Computed values

formula & space group & case & theory & remark & result \\
\hline
NiAl & Pm$\bar{3}$m & germanium on an aluminum site at an antiphase domain boundary lying on (110), with a shift of 1/2[1-11], after sliding sideways from the ideal structure & r2SCAN & - & Bader charge of Ge at the site nearest the fault plane -0.26 e; distance between germanium and its closest atom, for Ge on the site nearest the fault plane 2.431 angstrom; germanium Bader net charge away from the fault (bulk-like site) -0.14 e; nearest-neighbor distance of Ge far from the fault 2.455 angstrom; relaxation volume far from the fault 0.6 Å^3 \\
baddeleyite (ZrO$_{2}$) & - & substitutional Rh on the Zr site, net spin 1 μB at charge -4 and 0 μB at charge -5, in a metastable form at charge -4 & HISS & one charge is never the lowest (negative U); it has rearranged away from the named sites & total mass-weighted distortion ΔQ (-4/-5) 7.51 amu^½ Å; peak atomic displacement for the -4/-5 charge-state pair 0.71 angstrom \\